Computed values

Compound; Space group; Functional; Energy above the hull (EAH) [meV/atom]; ρ [g/cm³]
SrNiP2O7; P2_1/c; r2SCAN+U; 3; 3.85
NaCoZr2F11; C2/m; r2SCAN+U; 6; 3.68